First-principles data

Calculations on a (11-20) slab of Ba3Au (R-3m) (11.5 Å thick film) with DFT (LDA) yield a specific surface energy of 0.68 J m⁻². Calculations on the (010) surface of Co3PdNi6 (P21/m) (3.5 Å film) with hybrid DFT (HSE06) (remark: doubtful: it includes the strain energy of another functional's geometry) yield a specific surface energy of 1.60 J m⁻². With DFT (r2SCAN), we obtain for a (100) slab of In4SbSe3 (I4/mmm) (5.9 Å thick film) a specific surface energy of 0.22 J m⁻². With PET-MAD-S 1.6 (machine-learned potential), we obtain for the (100) surface of Cu8GaAl2 (P-1) (10.6 Å film) a specific surface energy of 1.77 J m⁻². With DFT (r2SCAN), we obtain for the (100) surface of LaTiO3 (C2/m) (13.1 Å film) a specific surface energy of 0.58 J m⁻². Calculations on a (100) slab of CaCo2Sn2 (I4/mmm) (8.3 Å thick film) with DFT (r2SCAN) yield a specific surface energy of 0.71 J m⁻². With DFT (r2SCAN), we obtain for a (001) slab of orthorhombic TlO4Cl (Pnma) (11.2 Å thick film) a specific surface energy of 0.11 J m⁻². Calculations on a (100) slab of Ta5Ru (C2/m) (9.7 Å thick film) with MACE-MPA-0 (machine-learned potential) yield a specific surface energy of 2.89 J m⁻². Calculations on a (11-20) slab of LaPd2Ga (P63/mmc) (11.0 Å thick film) with hybrid DFT (HSE06) (remark: doubtful: it includes the strain energy of another functional's geometry) yield a specific surface energy of 1.11 J m⁻². Calculations on a (010) slab of Y2CuGe6 (Amm2) (8.0 Å thick film) with DFT (LDA) (remark: doubtful: it includes the strain energy of another functional's geometry) yield a specific surface energy of 1.14 J m⁻². Calculations on a (11-20) slab of Zn5Se3Te2 (R3m) (4.1 Å thick film) with hybrid DFT (HSE06) yield a specific surface energy of 0.21 J m⁻². Calculations on the (100) surface of MnZn2N3 (Cmc21) (14.1 Å film) with WC (remark: not the ground state; doubtful: it includes the strain energy of another functional's geometry) yield a specific surface energy of 1.28 J m⁻². Calculations on a (001) slab of NbIr2 (I41/amd) (12.0 Å thick film) with MACE-MPA-0 (machine-learned potential) yield a specific surface energy of 2.61 J m⁻². Calculations on a (10-10) slab of Cr2Al (P-3m1) (14.1 Å thick film) with HISS (remark: doubtful: it includes the strain energy of another functional's geometry) yield a specific surface energy of 3.76 J m⁻². Calculations on a (11-20) slab of Ba2SnTe3 (P-3m1) (4.8 Å thick film) with DFT (r2SCAN) yield a specific surface energy of 0.32 J m⁻². With vdW-DF3-opt2, we obtain for a (100) slab of Zr2MoGe2 (P4/mbm) (13.6 Å thick film) (remark: doubtful: it includes the strain energy of another functional's geometry) a specific surface energy of 2.46 J m⁻².